DFT results

| compound | system | method | remark | result |
|---|---|---|---|---|
| elementary step *CO → *C + *O on Ru(0001) in the presence of 5.9 preadsorbed CO per nm² | in-plane cell area 1.02 nm² | optB88-vdW//rev-vdW-DF2 | the same calculation in rev-vdW-DF2 missed its lab check on clean surfaces' barriers | activation energy from the adsorbed reactant 2.13 eV; activation barrier for the back reaction starting from separately adsorbed products 2.12 eV; transition-state destabilisation relative to the clean surface, both energies referenced to the gas (positive = less stable) 0.12 eV |
| loss of one N atom from adsorbed CH$_3$C(CH$_2$)(CH$_3$)N to the Mo(110) surface, leaving CH$_3$C(CH$_2$)CH$_3$* and N* | - | RPBE//rev-vdW-DF2 | - | activation energy from the adsorbed reactant 0.68 eV |